formula  space group  functional  result
Mg30TiVO32  P4/mmm  r2SCAN+U  magnetic moment on the titanium atom -1.30 μ_B; magnetic moment on the vanadium atom 2.19 μ_B
Sc2ZrSn  P4/mmm  r²SCAN  magnetic moment on the scandium atom 0.46 μ_B; magnetic moment on the zirconium atom 0.74 μ_B; magnetic moment on the tin atom -0.04 μ_B
Co3NiAs3S5  R3  r²SCAN  magnetic moment on the nickel atom 0.43 μ_B; magnetic moment on the cobalt atom 0.64 μ_B; magnetic moment on the arsenic atom -0.05 μ_B
Ba6RhS  R-3  r²SCAN  magnetic moment on the rhodium atom 0.17 μ_B
TlWP2O8  P-1  r2SCAN+U  magnetic moment on the tungsten atom 0.46 μ_B
Hf3Mn3Ge2Si  P-62m  r²SCAN  magnetic moment on the hafnium atom -0.27 μ_B; magnetic moment on the manganese atom 3.19 μ_B; magnetic moment on the silicon atom -0.09 μ_B
Rb3AgZn2F9 (rubidium silver zinc fluoride)  P-3m1  r²SCAN  magnetic moment on the silver atom 0.51 μ_B; magnetic moment on the zinc atom 0.03 μ_B
NbWFe4  F-43m  r²SCAN  magnetic moment on the niobium atom -0.08 μ_B; magnetic moment on the tungsten atom 0.20 μ_B; magnetic moment on the iron atom 2.53 μ_B
NaMgHg2F8 (sodium magnesium mercury fluoride)  C2/m  r²SCAN  magnetic moment on the mercury atom 0.17 μ_B
EuScSb  I4/mmm  r2SCAN+rVV10  magnetic moment on the europium atom 6.97 μ_B; magnetic moment on the scandium atom 0.47 μ_B; magnetic moment on the antimony atom -0.09 μ_B
Sc5MgIn2  Amm2  r²SCAN  magnetic moment on the magnesium atom 0.04 μ_B
URu2Zn  P4/mmm  r²SCAN  magnetic moment on the uranium atom 0.53 μ_B; magnetic moment on the ruthenium atom -0.16 μ_B
Cs3WCl8 (cesium tungsten chloride)  Cmc21  r2SCAN+U+rVV10  magnetic moment on the tungsten atom 0.67 μ_B
RbTl2MoBr6  P21/c  r2SCAN+U+rVV10  magnetic moment on the molybdenum atom 2.32 μ_B
RbCo2RhCl8 (rubidium cobalt rhodium chloride)  R-3  r2SCAN+U+rVV10  magnetic moment on the cobalt atom 2.54 μ_B; magnetic moment on the rhodium atom 0.04 μ_B
La4CoO8  C2/c  r2SCAN+U  magnetic moment on the cobalt atom 0.95 μ_B
Ba2EuTe3 (barium europium telluride)  P-3m1  r2SCAN+rVV10  magnetic moment on the europium atom 6.91 μ_B
HfMnRuAl intermetallic  F-43m  r²SCAN  magnetic moment on the hafnium atom -0.16 μ_B; magnetic moment on the manganese atom 3.74 μ_B; magnetic moment on the ruthenium atom 0.39 μ_B; magnetic moment on the aluminum atom -0.06 μ_B
MnFeCo2 intermetallic  P4/mmm  r²SCAN  magnetic moment on the manganese atom 3.12 μ_B; magnetic moment on the iron atom 3.02 μ_B; magnetic moment on the cobalt atom 1.69 μ_B
KV2Br6 (potassium vanadium bromide)  C2/m  r2SCAN+U+rVV10  magnetic moment on the vanadium atom 2.26 μ_B
C15 Ir2Ca  -  r²SCAN  magnetic moment on the iridium atom 0.24 μ_B
LaYSc3 intermetallic  C2/m  r²SCAN  magnetic moment on the yttrium atom 0.09 μ_B
CoPt2 intermetallic  Immm  r²SCAN  magnetic moment on the cobalt atom 2.21 μ_B; magnetic moment on the platinum atom 0.36 μ_B
C32H28Cu2N4O12  P-1  r2SCAN+rVV10  magnetic moment on the copper atom 0.67 μ_B